ZrSSe [Imma], (110) surface, 8.0 Å film by r2SCAN => VBM depth below vacuum 5.85 eV
Cd5Se2Te3(010) surface [Cm], d_slab = 6.9 Å by LDA => VBM depth below vacuum 5.60 eV